| formula | system | method | remark | stable charge q for E_V ≤ E_F ≤ E_C of Ge [e] |
|---|---|---|---|---|
| interstitial H near the interface of GeO2 on Ge(110) | 4.8 Å into the amorphous GeO2 from interface 2, bonded to 1 O at charge +1, bonded to 1 O at charge -1 | r2SCAN | one site in one model; shallow levels aren't counted; its depth differs with its charge | 1 |